Simulation summary

Calculations on Pd12In3Pb (Im-3m) with PBE yield a mixing energy relative to Pd3In and Pd3Pb in the Pm-3m structure of 4.184 meV atom⁻¹.